Crystal & Space group & System & Method & 1D u$_{rms}$ (Ge, 298 K, PBEsol) [Å] \\
\hline
PaPd2Ge2 & No. 139 & element: Ge & PBEsol, harmonic & 0.097 \\
LaAlGe & I4$_1$md & element: Ge & PBEsol, harmonic & 0.088 \\